the scandium aluminum nitride ScAl<sub>2</sub>N<sub>3</sub> (space group I-4m2) (at 10 GPa) was studied in r2SCAN meta-GGA, where its volume equals 11.1 A^3/atom.